DFT results

formula & space group & case & method & energy relative to the unstrained cell [meV/atom] & mean in-plane stress, positive in tension [GPa] \\
\hline
NbW3S8 & P-6m2 & +2.4% biaxial strain in the (0001) plane, other dimensions held & GFN1-xTB (tight binding) & 12.99 & 4.804 \\